Mn impurity in Pd2Si (P-62m, No. 189) (rich limits set by the pure elements or spontaneous vacancies, ignoring other compounds) was studied in r²SCAN (remark: this method missed its lab check), where its equilibrium activation energy of diffusion by Pd vacancies, from its most stable site (Pd-rich) equals 4.33 eV and its equilibrium activation energy of diffusion by Pd vacancies, from its most stable site (Si-rich) equals 1.64 eV.